According to transition-state theory on HSE06-D3(BJ)//r2SCAN+rVV10, the reaction Ru(CO)3(dmbd·H)* + H2 → Ru(CO)2(dmbd·H)(H2)* + CO on methylated amorphous SiO2 (a model of SiOCH), with 2.8 Si-CH3 and 1.4 OH per nm², carrying the product of O-H* + Ru(dmbd)(CO)3 → O-Ru(CO)3(dmbd·H)* (in-plane cell area 1.45 nm², pressure of the gas 10 Pa) (remark: not checked against measurements; one patch of a glass that a learned potential made; the ligand could probably leave far faster unaided; the saddle may be that of another motion; the slab may have a lower form; with estimated vibrations) has a log10 of the net rate per site in s⁻¹, ignoring competing reactions (150 °C) of -12.7, a log10 of the net rate per site in s⁻¹, ignoring competing reactions (250 °C) of -9.5, a log10 of the net rate per site in s⁻¹, ignoring competing reactions (350 °C) of -7.4 and a log10 of the net rate per site in s⁻¹, ignoring competing reactions (450 °C) of -5.8.
According to rev-vdW-DF2, the reaction CH2NH2* → CH2NH* + H* on W(110) has a N-H distance in the transition state (breaking bond) of 1.30 Å, a magnitude of the transition state's imaginary frequency (rigid slab) of 1254 cm-1, a net Bader charge on the adsorbate in the transition state of -0.63 e and a zero-point correction to the forward barrier of -0.18 eV.
According to LAK on r2SCAN geometries, an In atom (bonded to 5 O at 2.05 to 2.22 Å) in amorphous InGaZnO4 cooled from the melt at 270 K/ps (melt-quench model no. 1, without defects) (remark: such values missed their lab check, which had only other elements; a learned potential made the glass) has a quadrupole coupling C_Q of ¹¹⁵In of -207 MHz.
According to PBE0-D3(BJ)//ωB97X-D3(BJ), the gas-phase DEA pathway from Hf(NH2)3 to the fragment anion NH2⁻ and its neutral counterpart Hf(NH2)2 (remark: not checked against measurements; the spin-orbit correction may lower a closed shell slightly too much) has a thermochemical threshold energy at 0 K of 3.85 eV.